Calculated properties

* Ni₄Au₂Sn₇ (1 0 0) (No. 12), 19.7 Å thin film: DFT-PBEsol calculated bandgap 0.0 eV
* Ta₅Mn₄Fe (1 1 0) (No. 123), 6.4 Å thin film: HISS largest atomic spin magnetic moment 3.569 Bohr magnetons
* TlInCl₆ (No. 5): vdW-DF-C09 (remark: doubtful) hole conductivity effective mass (directional harmonic mean) 2.224 m₀
* TiTaWRu (P4mm): DFT-r2SCAN volume 16 Å³ per atom